Computed values

Compound & Symmetry & System & Method & Remark & Result \\
\hline
elemental silicon & - & Cr–In complex (Cr$_{i}$–In$_{Si}$), most stable geometry for each charge state & HSE06 hybrid DFT & - & ΔE^f (q = 0, hydrostatic, ΔV/V$_{0}$ = -1.5%) 177 meV; ΔE^f (q = 0, hydrostatic, ΔV/V$_{0}$ = +1.5%) -173 meV; strain-induced change in formation energy of the defect in charge state 0, most favourable orientation, (001) biaxial strain of -2% 288 meV; strain-induced change in formation energy of the defect in charge state 0, most favourable orientation, (001) biaxial strain of +2% -297 meV; change in defect formation energy at -1% strain under uniaxial stress along [110] for charge state 0, most favorable orientation 57 meV; change in defect formation energy at +1% strain under uniaxial stress along [110] for charge state 0, most favorable orientation -79 meV \\
4H-carborundum & - & Sc–P complex (ScSi–PSi), most stable geometry for each charge state & HSE06 hybrid DFT & not checked against measurements & ΔE^f (q = 0, hydrostatic, ΔV/V$_{0}$ = -1.5%) 151 meV; ΔE^f (q = 0, hydrostatic, ΔV/V$_{0}$ = +1.5%) -148 meV; formation energy at -2% (001) biaxial strain relative to the unstrained crystal, q = 0 466 meV; formation energy at +2% (001) biaxial strain relative to the unstrained crystal, q = 0 -493 meV; change in defect formation energy at -1% strain under uniaxial stress along [100] for charge state 0, most favorable orientation 78 meV; change in defect formation energy at +1% strain under uniaxial stress along [100] for charge state 0, most favorable orientation -123 meV \\
monoclinic HfO2 & P21/c & C on O's site next to Sn on Hf's site, in its lowest form at each charge & HSE06 hybrid DFT & not checked against measurements & change in defect formation energy at -1.5% volumetric strain under hydrostatic deformation, charge state -2, Fermi level at the VBM 218 meV; change in defect formation energy at +1.5% volumetric strain under hydrostatic deformation, charge state -2, Fermi level at the VBM -177 meV; strain-induced shift in formation energy under -2% in-plane biaxial strain on (001), q = -2, E$_{F}$ = E$_{VBM}$ 331 meV; strain-induced shift in formation energy under +2% in-plane biaxial strain on (001), q = -2, E$_{F}$ = E$_{VBM}$ -293 meV; ΔE^f (q = -2, E$_{F}$ = E$_{v}$, σ ∥ [100], ε = -1%) 146 meV; ΔE^f (q = -2, E$_{F}$ = E$_{v}$, σ ∥ [100], ε = +1%) -140 meV \\
gallium monoarsenide & - & Ni dopant on a Ga site (NiGa), most stable geometry for each charge state & HSE06 hybrid DFT & - & ΔE^f (q = 0, hydrostatic, ΔV/V$_{0}$ = -1.5%) -37 meV; ΔE^f (q = 0, hydrostatic, ΔV/V$_{0}$ = +1.5%) 33 meV; strain-induced change in formation energy of the defect in charge state 0, most favourable orientation, (001) biaxial strain of -2% -78 meV; change in defect formation energy at -1% strain under uniaxial stress along [110] for charge state 0, most favorable orientation -22 meV; change in defect formation energy at +1% strain under uniaxial stress along [110] for charge state 0, most favorable orientation 6 meV \\
α-aluminum(III) oxide & No. 167 & vacancy–C complex (VAl–CAl), most stable geometry for each charge state & HSE06 hybrid DFT & the supercell may bias an open shell's anisotropy; not checked against measurements & change in defect formation energy at -1.5% volumetric strain under hydrostatic deformation, charge state -1, Fermi level at the VBM 123 meV; change in defect formation energy at +1.5% volumetric strain under hydrostatic deformation, charge state -1, Fermi level at the VBM -150 meV; strain-induced shift in formation energy under -2% in-plane biaxial strain on (001), q = -1, E$_{F}$ = E$_{VBM}$ -227 meV; strain-induced shift in formation energy under +2% in-plane biaxial strain on (001), q = -1, E$_{F}$ = E$_{VBM}$ -206 meV; formation enthalpy change of the defect in charge state -1 with uniaxial loading along [100] to -1% strain, preferred orientation, Fermi energy at the valence-band edge -60 meV; formation enthalpy change of the defect in charge state -1 with uniaxial loading along [100] to +1% strain, preferred orientation, Fermi energy at the valence-band edge -53 meV \\
zinc monoxide & - & S–Na complex (SO–NaZn), most stable geometry for each charge state & HSE06 hybrid DFT & not checked against measurements & change in defect formation energy at -1.5% volumetric strain under hydrostatic deformation, charge state +3, Fermi level at the VBM 372 meV; change in defect formation energy at +1.5% volumetric strain under hydrostatic deformation, charge state +3, Fermi level at the VBM -380 meV; strain-induced shift in formation energy under -2% in-plane biaxial strain on (001), q = +3, E$_{F}$ = E$_{VBM}$ 371 meV; strain-induced shift in formation energy under +2% in-plane biaxial strain on (001), q = +3, E$_{F}$ = E$_{VBM}$ -484 meV; formation enthalpy change of the defect in charge state +3 with uniaxial loading along [100] to -1% strain, preferred orientation, Fermi energy at the valence-band edge 84 meV; formation enthalpy change of the defect in charge state +3 with uniaxial loading along [100] to +1% strain, preferred orientation, Fermi energy at the valence-band edge -24 meV \\